Calculated properties

cubic CoCu$_3$ (Pm$\bar{3}$m) | PBEsol | B$_0$: 179 GPa
Mg4VO5 (I4/m), spins up-up-down | HSE06 | calculated electronic band gap: 2.94 eV
tetragonal MnTe (I4/m), on the lattice of NiTe | PBEsol | mean density of states in a window of roughly ±0.2 eV centred on E$_F$: 0.678 states/eV per atom | electron spin polarization in an energy window around E$_F$: 2.89 % | second-order elastic constant C$_{11}$: 26.31 GPa | second-order elastic constant C$_{12}$: 112.0 GPa | second-order elastic constant C$_{13}$: 78.68 GPa | second-order elastic constant C$_{33}$: 149.4 GPa
monoclinic C$_7$H$_3$F$_2$P (P2$_1$/m) | rVV10 | volume per atom: 12.8 Å3/atom
hexagonal C$_3$Ga$_3$Sc (P6$_3$/mmc) | PBEsol | lowest optical phonon frequency at Γ (imaginary shown as negative): 75.06 cm⁻¹
LaTiNO2 (Pmma) | r2SCAN | calculated electronic band gap: 1.13 eV
CO2 (P42/mnm) | GLLB-SC | electron band mass: 0.78 m₀
monoclinic C$_3$H$_3$BrN$_2$O$_3$ (P2$_1$/m), +0.5% biaxial strain in the (100) plane | MACE-MPA-0+D3(BJ) (machine-learned potential) | volume per atom: 13.3 Å3/atom
tetragonal Co$_6$MgTa (P4/mmm) | EAM (force field) | second-order elastic constant C$_{44}$: 87.95 GPa | Hill-averaged Poisson ratio: 0.343 | polycrystalline longitudinal sound velocity: 5.377 km s⁻¹ | shear sound speed (polycrystalline): 2.627 km s⁻¹ | elastic-constant Debye temperature T$_D$: 371.7 K
trigonal CoGe$_4$ (P3$_1$21) | BEEF-vdW | mean density of states in a window of roughly ±0.4 eV centred on E$_F$: 0.302 states/eV per atom
hexagonal He (P6$_3$/mmc) | HSE06+D3 | calculated min. direct gap: 20.51 eV
orthorhombic ordered In$_{0.125}$Ga$_{0.625}$Al$_{0.25}$P$_{0.25}$As$_{0.75}$ (Fmm2), -4.5% biaxial strain in the (001) plane | r2SCAN | lattice constant a: 7.660 Å | b: 7.661 Å | lattice constant c: 23.58 Å | calculated density: 4.938 g cm⁻³ | average nearest-neighbor distance: 2.401 Å | shortest Ga–X distance (X in the first shell): 2.360 Å